{"compound": "barium chromium sulfide Ba₃Cr₂S₆", "space_group": "R3̄c", "method": "DFT-r2SCAN", "rms displacement along one axis at 0 K (Ba) [Å]": 0.040, "rms displacement along one axis at 0 K (Cr) [Å]": 0.043, "rms displacement along one axis at 0 K (S) [Å]": 0.052}